Relaxed structures from a DFT study of Hg on In's site in In2O3 (Ia-3)

They can include metastable forms and reference structures, such as a clean host or a free molecule. Learned potentials proposed many of the starting structures, and made any amorphous part.

A periodic cell (HgIn63O96, charge -1), relaxed in HSE06:
160
Lattice="0 -10.157 -10.157 0 -10.157 10.157 -10.157 0 10.157" pbc="T T T"
In -2.193 -10.156 -7.62
In -0.007 -7.609 -7.27
O -0.972 -11.577 -6.425
O -1.422 -8.81 -6.048
In -2.539 -12.351 -5.079
In -5.079 -10.154 -5.075
In 0.001 -10.155 -5.082
O -1.421 -13.892 -4.11
O -3.656 -8.81 -4.109
O -4.107 -11.577 -3.732
O -1.345 -11.126 -3.661
O -0.966 -6.498 -3.726
In -2.194 -15.24 -2.538
In -2.885 -10.156 -2.537
In -2.2 -5.079 -2.536
In -0.001 -17.781 -2.205
In -5.079 -12.699 -2.192
In 0 -7.617 -2.193
O -3.736 -14.266 -1.421
O -6.42 -11.137 -1.422
O -1.342 -9.188 -1.423
O -0.978 -13.806 -1.35
O -4.107 -8.747 -1.343
O -0.972 -3.668 -1.345
O -1.442 -16.582 -0.979
O -3.652 -11.508 -0.969
O -1.419 -6.427 -0.97
In -2.535 -13.045 0.002
In -7.618 -12.363 0
In -5.065 -10.178 0.014
In -2.54 -7.965 0.003
In -5.088 -5.078 0.017
In -0.003 -5.081 -0.001
In -2.543 -2.888 -0.002
O -3.659 -16.584 0.97
O -1.415 -11.498 0.966
O -6.415 -8.904 1.05
O -3.636 -6.425 0.978
O -1.426 -1.351 0.969
O -0.972 -18.905 1.343
O -4.106 -13.825 1.345
O -6.05 -11.632 1.342
O -0.954 -8.734 1.341
O -1.354 -14.25 1.416
O -8.816 -11.138 1.422
O -3.7 -9.192 1.423
O -1.342 -4.109 1.421
O -4.1 -3.649 1.35
O -6.342 -5.999 1.524
In -5.078 -7.624 2.205
In 0 -2.542 2.192
In -2.878 -15.236 2.536
In -7.27 -10.172 2.548
In -2.184 -10.16 2.539
In -2.885 -5.083 2.538
In -5.075 -12.706 2.887
In 0.001 -7.616 2.882
In -5.081 -2.541 2.888
O -4.112 -16.655 3.726
O -1.36 -16.198 3.681
O -6.425 -14.266 3.657
O -9.188 -13.813 3.73
O -0.967 -11.579 3.731
O -3.732 -11.13 3.661
O -8.814 -9.189 3.657
O -4.095 -6.503 3.747
O -1.338 -6.046 3.653
O -6.43 -4.092 3.677
O -3.733 -0.969 3.661
O -6.042 -8.731 3.772
O -3.658 -13.891 4.109
O -6.496 -11.504 4.112
O -1.422 -8.813 4.104
O -8.736 -6.427 4.139
O -3.658 -3.735 4.11
In -2.539 -17.423 5.079
In -10.154 -15.238 5.081
In -5.082 -15.238 5.077
In -7.616 -13.042 5.079
In -2.539 -12.352 5.078
In -5.078 -10.156 5.084
In -0.001 -10.156 5.073
In -7.616 -7.964 5.083
In -2.539 -7.273 5.078
In -10.153 -5.081 5.08
In -5.082 -5.081 5.076
In -7.619 -2.885 5.078
O -6.5 -16.585 6.017
O -1.42 -13.891 6.048
O -8.736 -11.495 6.044
O -3.657 -8.813 6.053
O -6.497 -6.421 6.057
O -6.046 -13.812 6.42
O -4.112 -11.58 6.425
O -9.189 -8.738 6.425
O -0.983 -6.503 6.41
O -6.047 -3.656 6.427
O -6.422 -19.346 6.501
O -3.718 -16.198 6.476
O -8.806 -14.249 6.48
O -1.346 -11.13 6.496
O -6.423 -9.186 6.512
O -3.74 -6.046 6.504
O -8.811 -4.11 6.5
In -5.072 -17.766 7.269
In -10.154 -12.698 7.269
In -0.003 -12.706 7.27
In -5.079 -7.616 7.275
In -7.27 -15.241 7.625
In -7.965 -10.155 7.618
In -2.894 -10.16 7.618
In -7.271 -5.078 7.618
In -5.083 -12.701 7.97
O -8.893 -16.156 8.633
O -5.929 -16.534 8.723
O -3.724 -14.25 8.741
O -6.425 -11.116 8.738
O -1.379 -9.192 8.733
O -8.812 -6.048 8.735
O -9.191 -11.57 8.806
O -4.124 -8.734 8.816
O -6.051 -6.5 8.817
O -9.185 -1.475 8.815
O -8.821 -19.061 9.107
O -6.5 -13.865 9.195
O -3.663 -11.497 9.19
O -8.735 -8.808 9.186
O -6.498 -3.745 9.187
In -10.147 -15.235 10.14
In -0.014 -10.179 10.142
Hg -7.617 -17.479 10.156
In -7.618 -12.341 10.157
In -10.155 -10.154 10.156
In -5.081 -10.154 10.157
In -2.539 -7.965 10.154
In -7.618 -7.27 10.157
In -5.076 -5.081 10.157
O -8.735 -13.865 11.119
O -6.5 -8.808 11.128
O -8.737 -3.745 11.127
O -6.045 -11.57 11.508
O -9.185 -6.5 11.497
O -9.306 -16.535 11.59
O -8.811 -11.116 11.575
O -3.736 -9.188 11.58
O -6.423 -6.048 11.579
In -10.153 -12.702 12.344
In -5.078 -7.617 12.35
In -7.965 -15.241 12.688
In -7.271 -10.155 12.696
In -7.964 -5.078 12.696
O -8.812 -9.186 13.802
O -9.189 -13.812 13.894
O -6.046 -8.738 13.889
O -6.499 -11.494 14.27
O -8.739 -6.421 14.257
In -7.619 -7.964 15.231
O -8.74 -11.504 16.201
O -9.193 -8.732 16.542
In -7.966 -10.172 17.766

A periodic cell (HgIn63O96, net moment 1 μB), relaxed in HSE06:
160
Lattice="0 -10.157 -10.157 0 -10.157 10.157 -10.157 0 10.157" pbc="T T T"
In -2.196 -10.161 -7.62
In -0.008 -7.614 -7.271
O -0.971 -11.579 -6.425
O -1.42 -8.813 -6.05
In -2.539 -12.352 -5.08
In -0.004 -10.158 -5.079
O -1.42 -13.894 -4.113
O -3.657 -8.815 -4.124
O -4.112 -11.582 -3.746
O -1.345 -11.13 -3.663
O -0.973 -6.499 -3.722
In 0 -12.696 -2.886
In -2.192 -15.236 -2.539
In -2.886 -10.157 -2.548
In -2.201 -5.084 -2.532
In -5.075 -12.696 -2.192
In -0.013 -7.621 -2.183
O -3.738 -14.278 -1.423
O -0.973 -13.818 -1.352
O -6.419 -11.123 -1.411
O -1.34 -9.194 -1.426
O -4.115 -8.742 -1.371
O -0.972 -3.663 -1.341
O -1.424 -16.583 -0.974
O -3.65 -11.522 -0.998
O -1.445 -6.429 -0.947
In -0.008 -15.235 -0.001
In -2.537 -13.044 -0.005
In -7.617 -12.351 0.001
In -10.152 -10.151 0.004
In -5.058 -10.165 -0.002
In -2.547 -7.999 0.008
In -0.004 -5.084 0.004
In -2.539 -2.885 0.001
O -3.659 -16.581 0.969
O -1.39 -11.523 0.957
O -6.476 -8.792 1.007
O -3.68 -6.443 1.007
O -1.417 -1.348 0.968
O -0.975 -18.9 1.347
O -4.113 -13.809 1.34
O -6.059 -11.572 1.349
O -3.626 -9.333 1.304
O -0.933 -8.738 1.35
O -6.531 -5.903 1.303
O -4.097 -3.664 1.349
O -1.356 -14.273 1.419
O -8.815 -11.124 1.423
O -1.342 -4.112 1.423
In 0 -12.696 2.186
In 0 -2.539 2.193
Hg -5.079 -7.618 2.299
In -2.888 -15.235 2.538
In -7.284 -10.169 2.546
In -2.172 -10.178 2.532
In -2.873 -5.067 2.546
In -5.072 -12.688 2.882
In -5.084 -2.547 2.882
O -4.111 -16.653 3.73
O -1.351 -16.203 3.668
O -6.422 -14.254 3.65
O -9.186 -13.814 3.732
O -0.965 -11.582 3.736
O -3.732 -11.125 3.673
O -8.81 -9.181 3.665
O -1.347 -6.054 3.664
O -6.425 -4.111 3.673
O -3.734 -0.981 3.65
O -6.076 -8.758 3.779
O -4.082 -6.477 3.779
O -3.656 -13.888 4.105
O -6.497 -11.493 4.114
O -1.412 -8.82 4.113
O -8.744 -6.415 4.112
O -3.659 -3.743 4.114
In -2.541 -17.428 5.078
In -10.153 -15.234 5.077
In -5.079 -15.232 5.071
In -0.006 -15.233 5.084
In -7.618 -13.041 5.077
In -2.534 -12.355 5.079
In -5.068 -10.18 5.107
In -7.649 -7.945 5.105
In -2.508 -7.291 5.105
In -5.089 -5.055 5.107
In -7.623 -2.881 5.079
O -6.5 -16.578 6.033
O -8.737 -11.499 6.044
O -1.423 -13.892 6.057
O -3.655 -8.817 6.057
O -6.501 -6.418 6.056
O -6.045 -13.811 6.411
O -4.098 -11.586 6.435
O -9.197 -8.737 6.429
O -0.96 -6.499 6.429
O -6.059 -3.65 6.436
O -6.423 -19.348 6.492
O -3.734 -16.202 6.491
O -8.811 -14.263 6.494
O -1.341 -11.129 6.502
O -6.426 -9.183 6.495
O -3.731 -6.052 6.495
O -8.815 -4.107 6.502
In -5.078 -17.775 7.261
In 0 -12.696 7.28
In -5.078 -7.618 7.276
In -7.27 -15.235 7.609
In -7.965 -10.157 7.618
In -2.875 -10.16 7.629
In -7.282 -5.075 7.629
In -10.144 -17.772 7.974
In -5.082 -12.697 7.965
O -8.817 -16.198 8.731
O -3.738 -14.269 8.746
O -6.419 -11.114 8.734
O -1.333 -9.185 8.739
O -8.824 -6.05 8.739
O -6.042 -16.651 8.786
O -9.184 -11.575 8.805
O -4.103 -8.735 8.813
O -6.054 -6.5 8.813
O -9.185 -1.415 8.816
O -8.712 -18.963 9.21
O -6.506 -13.87 9.159
O -3.656 -11.502 9.19
O -8.733 -8.809 9.184
O -6.501 -3.734 9.19
In -7.61 -17.393 10.165
In -5.098 -15.227 10.155
In -7.62 -12.349 10.152
In -10.149 -10.157 10.156
In -5.078 -10.156 10.158
In -2.537 -7.962 10.16
In -7.619 -7.274 10.16
In -5.079 -5.079 10.158
O -8.767 -13.87 11.115
O -6.497 -8.812 11.127
O -8.74 -3.73 11.125
O -9.224 -16.654 11.506
O -6.044 -11.584 11.496
O -9.182 -6.492 11.503
O -8.801 -11.12 11.576
O -3.735 -9.188 11.577
O -6.422 -6.048 11.577
In -5.078 -7.618 12.35
In -7.985 -15.214 12.689
In -7.269 -10.158 12.695
In -7.96 -5.075 12.694
In -10.148 -7.621 13.042
O -8.806 -9.19 13.826
O -9.192 -13.81 13.893
O -6.046 -8.739 13.887
O -6.501 -11.504 14.261
O -8.737 -6.423 14.264
In -10.151 -10.16 15.241
In -5.078 -10.16 15.228
In -7.616 -7.965 15.235
O -8.734 -11.501 16.213
O -9.184 -8.737 16.592
In -7.956 -10.151 17.782

A periodic cell (HgIn63O96, charge +1), relaxed in HSE06:
160
Lattice="0 -10.157 -10.157 0 -10.157 10.157 -10.157 0 10.157" pbc="T T T"
In -2.213 -10.148 -7.602
In -0.021 -7.613 -7.252
O -0.977 -11.564 -6.414
O -1.489 -8.805 -5.985
In -2.54 -12.349 -5.078
In -0.009 -10.148 -5.068
O -1.41 -13.879 -4.11
O -3.816 -8.692 -4
O -4.099 -11.536 -3.726
O -1.353 -11.111 -3.652
O -0.925 -6.493 -3.729
In 0 -12.696 -2.886
In -2.197 -15.228 -2.542
In -2.873 -10.177 -2.526
In -2.151 -5.043 -2.542
In -0.016 -17.786 -2.193
In -5.095 -12.681 -2.201
O -3.732 -14.23 -1.434
O -6.428 -11.119 -1.401
O -1.384 -9.166 -1.407
O -4.13 -8.683 -1.359
O -0.967 -13.815 -1.349
O -0.959 -3.648 -1.336
O -1.409 -16.58 -0.971
O -3.668 -11.456 -0.964
O -1.399 -6.407 -0.963
In -0.002 -15.234 -0.003
In -2.539 -13.032 -0.006
In -7.631 -12.36 0.005
In -5.112 -10.192 0.039
In -2.479 -7.92 0.044
In -5.045 -5.043 0.039
In -2.526 -2.876 0.005
In -0.018 -0.008 0.016
O -3.655 -16.573 0.951
O -1.424 -11.494 0.956
O -6.503 -8.821 0.978
O -3.654 -6.415 0.977
O -1.429 -1.343 0.99
O -4.112 -13.802 1.325
O -0.981 -18.894 1.376
O -1.342 -14.257 1.408
O -6.07 -11.588 1.364
O -8.821 -11.129 1.429
O -3.728 -9.177 1.362
O -0.953 -8.735 1.354
O -6.429 -6.058 1.361
O -1.336 -4.107 1.43
O -4.087 -3.647 1.364
In 0 -12.696 2.189
In -5.078 -7.618 2.191
In 0 -2.539 2.212
In -2.881 -15.23 2.515
In -2.193 -10.155 2.53
In -7.294 -10.165 2.562
In -2.863 -5.07 2.562
In -5.071 -12.692 2.884
In -5.085 -2.543 2.884
O -1.336 -16.191 3.647
O -3.743 -11.099 3.642
O -6.414 -4.136 3.642
O -4.112 -16.643 3.707
O -6.407 -14.277 3.684
O -9.18 -13.828 3.743
O -0.976 -11.573 3.718
O -8.839 -9.182 3.666
O -6.06 -8.734 3.726
O -4.097 -6.501 3.725
O -1.318 -6.053 3.666
O -3.75 -0.958 3.684
O -3.634 -13.858 4.066
O -6.502 -11.505 4.116
O -1.427 -8.809 4.1
O -8.73 -6.426 4.1
O -3.655 -3.73 4.116
In -2.542 -17.355 5.084
In -10.148 -15.245 5.089
In -5.016 -15.203 5.071
In -7.617 -13.044 5.078
In -2.531 -12.34 5.069
In -5.08 -10.153 5.079
In -0.016 -10.163 5.075
In -7.621 -7.958 5.084
In -2.536 -7.277 5.084
In -10.141 -5.073 5.075
In -5.077 -5.082 5.079
In -7.626 -2.895 5.069
O -1.383 -13.864 6.032
O -8.747 -11.514 6.047
O -3.662 -8.813 6.049
O -6.495 -6.422 6.049
O -6.343 -16.7 6.157
O -6.553 -19.515 6.386
O -3.604 -16.034 6.385
O -6.058 -13.856 6.432
O -4.117 -11.594 6.409
O -9.183 -8.746 6.43
O -0.973 -6.49 6.429
O -6.04 -3.642 6.409
O -8.804 -14.282 6.505
O -1.36 -11.117 6.497
O -6.425 -9.189 6.498
O -3.732 -6.047 6.497
O -8.797 -4.119 6.498
In 0 -12.696 7.263
In -5.078 -7.618 7.273
Hg -5.078 -17.774 7.409
In -7.283 -15.216 7.631
In -7.96 -10.164 7.615
In -2.891 -10.158 7.616
In -7.266 -5.077 7.616
In -5.062 -12.712 7.956
In -10.141 -7.606 7.964
O -8.773 -16.226 8.75
O -6.425 -11.162 8.722
O -6.025 -16.709 8.798
O -3.728 -14.273 8.757
O -9.189 -11.578 8.808
O -1.357 -9.191 8.756
O -4.114 -8.743 8.809
O -6.043 -6.492 8.809
O -8.801 -6.044 8.756
O -9.198 -1.43 8.82
O -8.758 -18.986 9.194
O -6.488 -13.936 9.193
O -3.656 -11.509 9.179
O -8.748 -8.813 9.186
O -6.501 -3.726 9.179
In -5.079 -10.165 10.146
In -5.078 -5.07 10.146
In -7.678 -17.473 10.201
In -7.617 -12.36 10.151
In -10.155 -10.159 10.154
In -2.543 -7.965 10.159
In -7.614 -7.27 10.159
In -10.139 -5.07 10.173
O -8.733 -13.898 11.113
O -6.502 -8.819 11.108
O -8.728 -3.736 11.147
O -9.204 -16.658 11.511
O -6.045 -11.59 11.481
O -9.177 -6.498 11.532
O -8.815 -11.136 11.565
O -3.74 -9.19 11.572
O -6.417 -6.046 11.571
In -5.079 -7.618 12.339
In -7.963 -15.238 12.687
In -7.277 -10.162 12.672
In -7.943 -5.087 12.712
In -10.136 -7.623 13.062
O -8.821 -9.201 13.805
O -9.181 -13.819 13.875
O -6.045 -8.749 13.864
O -6.523 -11.534 14.223
O -8.668 -6.431 14.328
In -5.141 -10.189 15.228
In -7.615 -8.037 15.241
O -8.774 -11.528 16.189
O -9.232 -8.743 16.586
In -8.006 -10.192 17.771

A periodic cell (HgIn63O96, net moment 1 μB), relaxed in HSE06:
160
Lattice="0 -10.157 -10.157 0 -10.157 10.157 -10.157 0 10.157" pbc="T T T"
In -2.201 -10.152 -7.61
In -0.012 -7.615 -7.261
O -0.972 -11.572 -6.42
O -1.445 -8.806 -6.025
In -2.539 -12.351 -5.078
In -0.004 -10.152 -5.074
O -1.417 -13.888 -4.11
O -3.68 -8.792 -4.071
O -4.097 -11.572 -3.729
O -1.341 -11.124 -3.655
O -0.932 -6.498 -3.729
In 0 -12.697 -2.885
In -2.196 -15.232 -2.541
In -2.872 -10.17 -2.532
In -2.172 -5.058 -2.546
In -0.008 -17.779 -2.193
In -5.084 -12.689 -2.197
O -3.734 -14.255 -1.428
O -6.424 -11.125 -1.406
O -1.346 -9.182 -1.414
O -0.97 -13.814 -1.346
O -4.081 -8.759 -1.299
O -0.964 -3.653 -1.343
O -1.42 -16.58 -0.971
O -3.659 -11.493 -0.964
O -1.412 -6.416 -0.966
In -0.003 -15.235 -0.001
In -2.539 -13.041 -0.001
In -7.623 -12.355 0.001
In -5.089 -10.181 0.029
In -2.507 -7.945 0.027
In -5.068 -5.056 0.028
In -2.533 -2.881 0.001
In -0.006 -0.003 0.006
O -3.657 -16.578 0.955
O -1.42 -11.499 0.966
O -6.501 -8.818 0.978
O -3.655 -6.419 0.978
O -1.422 -1.344 0.978
O -4.112 -13.811 1.333
O -0.972 -18.894 1.357
O -1.345 -14.263 1.416
O -6.058 -11.586 1.357
O -8.815 -11.129 1.423
O -3.731 -9.184 1.417
O -0.96 -8.737 1.351
O -6.425 -6.053 1.417
O -1.341 -4.107 1.424
O -4.098 -3.65 1.357
In 0 -12.697 2.193
In -5.078 -7.618 2.197
In 0 -2.54 2.201
In -2.886 -15.235 2.531
In -2.192 -10.157 2.54
In -7.282 -10.161 2.55
In -2.875 -5.076 2.55
In -5.074 -12.697 2.887
In -5.082 -2.539 2.886
O -4.115 -16.651 3.707
O -1.339 -16.198 3.652
O -6.419 -14.269 3.668
O -9.185 -13.821 3.737
O -0.973 -11.575 3.727
O -3.738 -11.114 3.655
O -8.824 -9.186 3.661
O -6.054 -8.736 3.735
O -4.102 -6.5 3.734
O -1.333 -6.05 3.66
O -6.419 -4.121 3.655
O -3.738 -0.966 3.668
O -3.65 -13.87 4.081
O -6.501 -11.502 4.111
O -1.424 -8.81 4.105
O -8.733 -6.426 4.105
O -3.656 -3.734 4.112
In -2.547 -17.393 5.086
In -10.152 -15.241 5.083
In -5.058 -15.227 5.077
In -7.617 -13.042 5.079
In -2.537 -12.349 5.074
In -5.078 -10.157 5.079
In -0.008 -10.158 5.078
In -7.619 -7.962 5.081
In -2.537 -7.274 5.081
In -10.148 -5.078 5.078
In -5.078 -5.079 5.079
In -7.62 -2.887 5.074
O -1.39 -13.87 6.036
O -8.74 -11.506 6.047
O -3.659 -8.812 6.048
O -6.497 -6.424 6.048
O -6.477 -16.6 6.086
O -6.53 -19.49 6.382
O -3.626 -16.06 6.382
O -6.059 -13.821 6.428
O -4.113 -11.584 6.418
O -9.181 -8.744 6.425
O -0.975 -6.493 6.425
O -6.044 -3.652 6.418
O -8.815 -14.269 6.502
O -1.356 -11.12 6.498
O -6.422 -9.188 6.499
O -3.734 -6.049 6.498
O -8.8 -4.116 6.498
In 0 -12.697 7.264
In -5.078 -7.618 7.272
Hg -5.077 -17.775 7.378
In -7.283 -15.224 7.624
In -7.96 -10.161 7.616
In -2.887 -10.158 7.616
In -7.269 -5.078 7.616
In -5.072 -12.704 7.96
In -10.148 -7.615 7.964
O -8.81 -16.211 8.743
O -6.422 -11.138 8.729
O -1.351 -9.19 8.747
O -8.806 -6.046 8.747
O -3.732 -14.268 8.752
O -9.186 -11.579 8.811
O -4.111 -8.739 8.809
O -6.046 -6.497 8.808
O -9.192 -1.426 8.814
O -6.075 -16.635 8.858
O -8.744 -18.977 9.191
O -6.497 -13.9 9.192
O -3.656 -11.504 9.183
O -8.736 -8.813 9.186
O -6.5 -3.732 9.183
In -7.649 -17.448 10.184
In -7.617 -12.352 10.156
In -10.153 -10.159 10.156
In -5.078 -10.161 10.15
In -2.541 -7.965 10.156
In -7.616 -7.271 10.156
In -10.15 -5.076 10.163
In -5.078 -5.076 10.15
O -8.736 -13.894 11.123
O -6.499 -8.816 11.112
O -8.734 -3.735 11.135
O -9.197 -16.657 11.507
O -6.044 -11.582 11.49
O -9.184 -6.499 11.513
O -8.811 -11.13 11.573
O -3.733 -9.191 11.57
O -6.423 -6.046 11.57
In -5.078 -7.618 12.339
In -7.964 -15.236 12.697
In -7.27 -10.158 12.688
In -7.955 -5.085 12.703
In -10.144 -7.621 13.053
O -8.817 -9.194 13.81
O -9.184 -13.818 13.884
O -6.042 -8.742 13.865
O -6.506 -11.523 14.238
O -8.711 -6.43 14.288
In -5.098 -10.166 15.234
In -7.609 -7.999 15.244
O -8.766 -11.523 16.193
O -9.224 -8.739 16.585
In -7.985 -10.179 17.768

A periodic cell (HgIn63O96, charge -1), relaxed in HSE06:
160
Lattice="0 -10.157 -10.157 0 -10.157 10.157 -10.157 0 10.157" pbc="T T T"
In -2.196 -10.157 -7.619
In -0.004 -7.619 -7.271
O -0.974 -11.579 -6.422
O -1.433 -8.812 -6.049
In -2.539 -12.341 -5.075
In -0.005 -10.158 -5.079
O -1.417 -13.89 -4.105
O -3.66 -8.811 -4.119
O -4.112 -11.573 -3.738
O -1.347 -11.124 -3.656
O -0.965 -6.5 -3.741
In 0 -12.697 -2.883
In -2.191 -15.233 -2.529
In -2.891 -10.153 -2.534
In -2.19 -5.082 -2.537
In 0.001 -17.773 -2.193
In -5.077 -12.693 -2.19
In 0 -7.62 -2.193
O -3.733 -14.263 -1.41
O -6.428 -11.135 -1.43
O -1.341 -9.189 -1.423
O -4.116 -8.736 -1.37
O -0.969 -13.815 -1.344
O -0.968 -3.658 -1.343
O -1.421 -16.582 -0.969
O -3.662 -11.511 -0.985
O -1.402 -6.43 -0.986
In -5.078 -15.233 0.003
In -0.001 -15.24 0.003
In -2.542 -13.035 0.001
In -7.616 -12.351 0.005
In -10.154 -10.154 0.002
In -5.095 -10.148 0
In -2.547 -7.966 0.006
In -5.061 -5.088 0
In -0.002 -5.082 0.002
In -2.54 -2.885 0.005
O -6.602 -8.894 0.921
O -3.555 -6.343 0.922
O -3.656 -16.581 0.97
O -1.397 -11.517 0.963
O -1.425 -1.339 0.968
O -0.978 -18.896 1.343
O -4.108 -13.816 1.349
O -6.057 -11.6 1.347
O -3.645 -9.307 1.299
O -0.939 -8.736 1.349
O -6.512 -5.93 1.299
O -4.099 -3.637 1.347
O -1.352 -14.27 1.42
O -8.826 -11.14 1.425
O -1.331 -4.096 1.425
In 0 -12.697 2.188
Hg -5.078 -7.618 2.244
In 0 -2.54 2.195
In -2.885 -15.235 2.539
In -7.284 -10.158 2.545
In -2.191 -10.164 2.531
In -2.873 -5.078 2.546
In -5.081 -12.696 2.887
In -5.075 -2.54 2.887
O -4.107 -16.657 3.73
O -1.346 -16.203 3.66
O -6.419 -14.281 3.656
O -9.183 -13.814 3.735
O -0.969 -11.579 3.731
O -3.735 -11.129 3.669
O -8.851 -9.193 3.654
O -1.305 -6.042 3.653
O -6.421 -4.107 3.67
O -3.738 -0.954 3.656
O -6.127 -8.82 3.825
O -4.028 -6.415 3.826
O -3.655 -13.893 4.11
O -6.502 -11.535 4.114
O -1.422 -8.814 4.111
O -8.735 -6.422 4.111
O -3.655 -3.7 4.114
In -2.539 -17.428 5.077
In -10.151 -15.235 5.078
In -5.078 -15.238 5.076
In -7.618 -13.052 5.082
In -2.541 -12.35 5.077
In -5.093 -10.171 5.1
In -0.003 -10.156 5.076
In -7.626 -7.966 5.094
In -2.53 -7.27 5.094
In -10.153 -5.08 5.076
In -5.064 -5.065 5.101
In -7.615 -2.886 5.077
O -6.497 -16.582 6.038
O -1.417 -13.891 6.048
O -8.739 -11.504 6.052
O -3.656 -8.816 6.059
O -6.5 -6.42 6.059
O -6.045 -13.82 6.42
O -4.109 -11.584 6.43
O -9.191 -8.74 6.426
O -0.965 -6.496 6.425
O -6.047 -3.652 6.43
O -6.429 -19.348 6.492
O -3.727 -16.202 6.492
O -8.809 -14.269 6.501
O -1.346 -11.129 6.498
O -8.81 -4.107 6.499
O -6.42 -9.186 6.554
O -3.736 -6.05 6.554
In -5.078 -17.775 7.263
In 0 -12.697 7.273
In -5.078 -7.618 7.285
In -7.265 -15.24 7.623
In -7.965 -10.16 7.628
In -2.886 -10.157 7.62
In -7.27 -5.079 7.621
In -5.08 -12.7 7.967
O -8.815 -16.204 8.734
O -3.728 -14.258 8.728
O -6.423 -11.129 8.747
O -1.348 -9.189 8.735
O -8.809 -6.047 8.735
O -6.04 -16.657 8.787
O -9.187 -11.577 8.813
O -4.108 -8.737 8.824
O -6.049 -6.499 8.824
O -9.189 -1.421 8.813
O -8.755 -18.963 9.17
O -6.494 -13.881 9.172
O -3.657 -11.499 9.188
O -8.735 -8.811 9.188
O -6.5 -3.737 9.188
In -7.61 -17.428 10.163
In -7.615 -12.357 10.158
In -10.155 -10.154 10.16
In -5.079 -10.16 10.16
In -2.54 -7.965 10.157
In -7.617 -7.272 10.157
O -8.759 -13.876 11.12
O -6.5 -8.813 11.127
O -8.731 -3.741 11.125
O -9.217 -16.657 11.506
O -6.048 -11.577 11.506
O -9.178 -6.497 11.499
O -8.804 -11.124 11.577
O -3.738 -9.185 11.579
O -6.418 -6.051 11.579
In -5.078 -7.618 12.349
In -7.965 -15.229 12.688
In -7.272 -10.158 12.696
In -7.96 -5.079 12.695
In -10.152 -7.617 13.043
O -8.81 -9.19 13.817
O -9.187 -13.814 13.889
O -6.049 -8.735 13.887
O -6.501 -11.499 14.267
O -8.723 -6.423 14.264
In -5.079 -10.155 15.233
In -7.617 -7.965 15.234
O -8.739 -11.503 16.204
O -9.191 -8.737 16.573
In -7.967 -10.155 17.777
